Simulation summary

At the transition-state theory on r2SCAN+rVV10 with PBEsol's prefactor level, a single zirconium adatom at a close-packed step of Rh(100) (remark: this method missed its lab check on barriers; the program warned about an electronic state; the slab's magnetism may be an artefact) shows a single-path hop rate of a step-attached adatom along the step foot at 25 °C of 700 s⁻¹, a single-path hop rate of a step-attached adatom along the step foot at 100 °C of 62000 s⁻¹, a single-path hop rate of a step-attached adatom along the step foot at 250 °C of 1e+07 s⁻¹ and a single-path hop rate of a step-attached adatom along the step foot at 400 °C of 1.8e+08 s⁻¹.

According to r2SCAN+rVV10, iPrOH adsorbed on fluorinated wurtzite ZnO(10-10), with 11.9 F per nm² (coverage 0.75 per nm², intact) (remark: the surface is metastable, as it has a lower form; a bond of the surface opens) has a deformation energy of the substrate of 0.87 eV, an adsorbate strain energy (distortion/interaction analysis) of 0.05 eV, an E_int between the deformed adsorbate and surface of -2.15 eV and a nonlocal correlation contribution to the adsorption energy (dispersion) of -0.22 eV.

According to RPBE//rev-vdW-DF2, Si3H8(ads) → SiH3SiH2(ads) + SiH3(ads) on Si-terminated MoSi2(112) (tetragonal phase) precovered with 5.6×10¹⁴ I atoms/cm² (1.24 nm² cell) (remark: the surface itself rearranges; the barrier may be far too high, as the path may not begin at the reactant's lowest pose; the layer rearranges into a higher form than its reference, and a lower one may exist; the search may have missed a lower arrangement of the layer; only an estimate, as no saddle converged; the reactant is unbound in this method, so this means little) has an ETS − EIS, with the adsorbed reactant as initial state of 3.85 eV.

At the hybrid DFT (HSE06) level, the In self-interstitial in cubic indium phosphide (F-43m) (net spin 0 μB at charge +3 and 1 μB at charge +2) (remark: such values missed their lab check) shows a Franck–Condon relaxation energy in charge state +3 after a vertical transition from charge state +2 of 0.19 eV, a Huang–Rhys factor in charge state +3, starting from the geometry of charge state +2 of 7.0, an accepting-mode phonon energy ħΩ for charge state +3, along the +3/+2 configuration coordinate of 26 meV, a Franck–Condon relaxation energy in charge state +2 after a vertical transition from charge state +3 of 0.18 eV, a Huang–Rhys factor in charge state +2, starting from the geometry of charge state +3 of 6.4 and an accepting-mode phonon energy ħΩ for charge state +2, along the +3/+2 configuration coordinate of 26 meV.

According to RPBE//rev-vdW-DF2, the reaction Ru(acac)2(CO)2* → Ru(acac)2(CO)* + CO* on Ru(10-15) (acac: acetylacetonate) (remark: no saddle, as the path falls straight to the products; the top lies below the separated reactants or products) has a top of the proposed energy profile, referenced to the adsorbed reactant of -0.10 eV and a top of the proposed energy profile, with the gas-phase reactant as the zero of energy of -0.45 eV.

According to r2SCAN+rVV10 + harmonic transition-state theory on rescaled r2SCAN geometries and vibrations, diffusion of interstitial He in cobalt disilicide (Fm-3m) (on the way He takes a site of Co and pushes that atom out, under 1 bar of He, as if the solution stayed dilute and no compound formed) (remark: not checked against measurements; one saddle of the network is mostly a move of host atoms, with an assumed prefactor) has a log₁₀[Φ/(atoms m⁻¹ s⁻¹)] at 100 °C of -45.2, a log₁₀[Φ/(atoms m⁻¹ s⁻¹)] at 400 °C of -17.8 and a log₁₀[Φ/(atoms m⁻¹ s⁻¹)] at 800 °C of -5.1.

According to hybrid DFT (HSE06), Lu on Hf's site in HfO2 (Pca21) (charge 0, spin 1/2, about C1 symmetry, nucleus: O with 3 Hf at 2.12 to 2.24 Å and 1 O at 2.34 Å, with the most spin) (remark: a lower, rearranged state exists; the defect's images may have set the spin's place; the electron may be partly the host's own) has an isotropic ¹⁷O hyperfine constant A_iso of -52.8 MHz, an anisotropic part b of the ¹⁷O hyperfine interaction (A∥ = a_iso + 2b) of -82.9 MHz, an e²qQ/h for ¹⁷O of -8.01 MHz, a nuclear quadrupole coupling asymmetry η of 0.07, a net spin within the atom's Voronoi cell of 0.520 electrons and a l = 0 projected spin population in the atom's PAW sphere of 0.010 electrons.

At the DD-PBE0 on HSE06 geometries level, an Au atom occupying a Ga lattice site in zinc-blende gallium phosphide (F-43m) (charge +1, spin 3/2, about Td symmetry, nucleus: Ga with 4 P at 2.36 Å, 7.7 Å from the atom with the most spin, mean of 12 alike) (remark: the ground state is unsure) shows a net spin within the atom's Voronoi cell of 0.005 electrons.

According to DFT (r2SCAN), a Ga atom (bonded to 4 O; 3.73 Å from the defect) at interstitial H (charge -1; as H on metal; nearest metals In at 1.8 Å, In at 2.1 Å, Zn at 3.0 Å, In at 3.1 Å and In at 3.4 Å) in amorphous In-Ga-Zn-O (In:Ga:Zn = 4:1:1) (remark: such values missed their lab check; a learned potential made the glass; usually not the lowest form at this charge) has a ⁷¹Ga quadrupolar coupling constant C_Q of -7.8 MHz and an asymmetry parameter of the nuclear quadrupole interaction of 0.71.

According to hybrid DFT (HSE06), a Ga atom (bonded to 3 N at 1.88 to 1.89 Å; 0.0 Å from the defect's centre; 1.1 Å into the Al0.25Ga0.75N from the interface at the metal face (0001) of Al0.25Ga0.75N) at a Ga dangling bond (backed by three N) (charge +1; 1.1 Å into the Al0.25Ga0.75N from the interface at the metal face (0001) of Al0.25Ga0.75N) in a stack of Si3N4 on the polar faces of Al0.25Ga0.75N (remark: one small model of the interface) has an IAO partial charge on Ga in the ground state of 0.92 e.

At the DFT (r2SCAN) level, ZnTe (space group F-43m) doped with I to 1.1×10²¹ cm⁻³ (6.25% substitution of Te) (periodic array of neutral dopants, at the undoped r2SCAN+rVV10 lattice, no spin-orbit coupling) (remark: not checked against measurements) shows a folding-corrected band slope dE/dk at the Fermi surface relative to the undoped band's of 0.97, an unfolded-band spectral weight at kF of 96 %, a projection of the band onto I atoms at the Fermi surface of 3.7 % and a projected weight of the undoped band on the atom to be replaced, at the Fermi surface of 2.8 %.

According to DFT (r2SCAN), a single interstitial Ag atom in a-Si2N2O (charge +1, mean over cells) (remark: not checked against measurements; a learned potential made the glass; the guest binds to a flaw of the glass in some cells) has an effective migration barrier over 10 Å, measured from the lowest site of 2.37 eV.

At the r2SCAN+rVV10 level, a shorted metal-ferroelectric-metal structure of Pca2_1 HfO2(001) with W(110) as top and bottom electrodes (8 cation planes thick, bcc W strained to fit the film, abrupt single-domain model, polarization counted from cubic fluorite, with 1 O removed for each outermost cation at its top interface, polarized away from the top interface, at the interface that the polarization points away from) (remark: not checked against measurements) shows a N_contacts/A for Hf(film)–W(electrode) of 30.6 per nm², a d_min(Hf_film–W_electrode) of 2.74 Å and an average Hf(film)–W(electrode) contact distance of 3.32 Å.

At the rev-vdW-DF2 level, S in a subsurface interstitial site below the Ni-terminated (100) face of Ni2Si in the δ phase (axes b < a < c, 1.9 S atoms/nm², most stable site up to 2.15 Å deep) (remark: a host atom moved far off its site) shows a lowest of the three vibrational frequencies of S (host atoms fixed) of 251 1/cm, a median of the three sulfur vibration frequencies in the rigid-lattice approximation of 284 1/cm and a S vibrational frequency (highest of three modes, frozen lattice) of 292 1/cm.

At the RPBE on rescaled r2SCAN geometries level, an extra H atom in amorphous W64B20N16 (mean over cells, most stable site half filled in equilibrium with ideal H2 gas) (remark: not checked against measurements; a learned potential made the glass) shows a log₁₀(p/bar) of the gas at 25 °C of 11.0, a log₁₀(p/bar) of the gas at 100 °C of 10.1 and a log₁₀(p/bar) of the gas at 400 °C of 8.8.

At the HSE06 ΔSCF level, an N atom (bonded to 4 Si at 1.78 to 1.96 Å; 2.1 Å from the defect's centre; 4.1 Å into the amorphous Si3N4 from the interface at the N face (000-1) of GaN) at an N vacancy (charge +3; 4.0 Å into the amorphous Si3N4 from the interface at the N face (000-1) of GaN) in a stack of GaN with Si3N4 films on its polar faces (remark: atoms' shifts narrowly missed their lab check; one small model of the interface; includes this model's interface dipole) shows a shift in the nitrogen 1s core-electron binding energy from its mean inside the pristine GaN of 2.57 eV.